Computed values

At the RPBE//r2SCAN+rVV10 level, a neutral Ga atom on Ge's site in clean Ge(001)-(2×1) surface (slab model with a 1.28 nm² lateral cell) (remark: r2SCAN+rVV10 missed its lab check) shows a segregation energy from the ninth atomic layer to the second atomic layer (negative if favourable) of 0.02 eV.